Computed values

Task: estimate the PET-OMat-S (machine-learned potential) result for Si2CGe (R3m).
Answer: ΔE_f 0.3 eV/atom

Q: What does DFT-PBE give for Ag4CaCdN2I2 (I4/mmm)?
A: The ΔE_f is 0.1 eV/atom.

Q: What does DFT-r2SCAN give for Ta2NbGe4Si2 (C222)?
A: The ΔE_f is -0.3 eV/atom.

Task: estimate the DFT-PBEsol result for MnFe3 intermetallic (Cmmm).
Answer: ΔE_f 0.0 eV/atom

Task: estimate the DFT-PBEsol result for TiNbGe4 (F222).
Answer: ΔE_f -0.5 eV/atom

Task: estimate the DFT-PBEsol result for hafnium niobium carbide (Hf4NbC5) (I4/mmm).
Answer: ΔE_f -1.0 eV/atom

Task: estimate the DFT-r2SCAN result for Ti2SeS (P-6m2).
Answer: ΔE_f -1.4 eV/atom

Q: What does WC give for Pd4GeSi3 (Pm) (remark: doubtful: it includes the strain energy of another functional's geometry)?
A: The ΔE_f is -0.6 eV/atom.

Task: estimate the DFT-PBEsol result for KNaNb2O6 (NKN) (R3) (remark: doubtful: it includes the strain energy of another functional's geometry).
Answer: ΔE_f -2.5 eV/atom

Q: What does DFT-PBEsol give for a two-dimensional (2D) nanosheet of InSbSeSTe?
A: The ΔE_f is -0.3 eV/atom.

Q: What does DFT-PBEsol give for MgZnCd6S3Se5 (Cm) (remark: doubtful: it includes the strain energy of another functional's geometry)?
A: The ΔE_f is -0.7 eV/atom.

Task: estimate the DFT-PBEsol result for beta-gallium sesquioxide.
Answer: ΔE_f -2.0 eV/atom
In the lab, it shows a formation enthalpy of -1080 kJ/mol (298 K).

Q: What does DFT-PBEsol give for In5Sn intermetallic (C2/m)?
A: The ΔE_f is 0.0 eV/atom.

Q: What does DFT-PBEsol give for Sn3Si3Ge10 (Imm2) (remark: doubtful: it includes the strain energy of another functional's geometry)?
A: The ΔE_f is 0.1 eV/atom.

Q: What does DFT-PBEsol give for Li3TlTeSe2 (P4/mmm)?
A: The ΔE_f is -0.6 eV/atom.

Task: estimate the DFT-PBE result for niobium titanium carbide (NbTi3C4) (Pmmm) (remark: doubtful: it includes the strain energy of another functional's geometry).
Answer: ΔE_f -0.9 eV/atom

Task: estimate the DFT (LDA) result for KS (dipotassium disulfide) (P-62m).
Answer: ΔE_f -1.2 eV/atom
As measured, KS (P-62m) has a formation enthalpy of -432.2 kJ/mol for K2S2, or -1.12 eV/atom (298 K).

Task: estimate the rev-vdW-DF2 result for HfSnW2O10 (Cm) (remark: doubtful: it includes the strain energy of another functional's geometry).
Answer: ΔE_f -2.4 eV/atom

Task: estimate the PET-OMat-S (machine-learned potential) result for Ti4MoWNi2Si8 (Cm).
Answer: ΔE_f -0.4 eV/atom

Task: estimate the PET-OMat-S (machine-learned potential) result for β-diplatinum silicide.
Answer: ΔE_f -0.6 eV/atom
Experimentally, Pt2Si (I4/mmm) has a formation enthalpy of -213.4 kJ/mol, or -0.73719 eV/atom.

Task: estimate the DFT-r2SCAN result for Sn2Si3Ge5 (Imm2).
Answer: ΔE_f 0.1 eV/atom

Task: estimate the PET-MAD-S 1.6 (machine-learned potential) result for AgCuAl3 intermetallic (P3m1).
Answer: ΔE_f 0.0 eV/atom

Task: estimate the DFT (LDA) result for In16Se5S7 (Pm).
Answer: ΔE_f -0.5 eV/atom

Q: What does DFT-r2SCAN give for KNaSb2O6 (R3)?
A: The ΔE_f is -1.8 eV/atom.